F substituting for O neighboring Cl substituting for O in m-zirconium(IV) oxide (charge -1, spin 1/2, on the O site with 3 Zr at a mean 2.09 Å and the O site with 3 Zr at a mean 2.09 Å, about C1 symmetry, nucleus: Zr with 7 O at 2.06 to 2.29 Å, 3.26 Å from the atom with the most spin) was studied in r2SCAN on HSE06 geometries (remark: not checked against measurements; this charge is never the stable one), where its quadrupolar coupling constant of ⁹¹Zr equals -20.7 MHz. Within r2SCAN on HSE06 geometries, Ta substituting for Hf neighboring La substituting for Zr in ordered Hf₀.₅Zr₀.₅O₂ (Pc, #7) (polar orthorhombic phase, Hf and Zr in alternate (001) planes, charge -1, spin 1/2, about C1 symmetry, nucleus: Zr with 7 O at 2.04 to 2.26 Å, 3.45 Å from the atom with the most spin) (remark: not checked against measurements) is found to have a quadrupolar coupling constant of ⁹¹Zr of -13.9 MHz.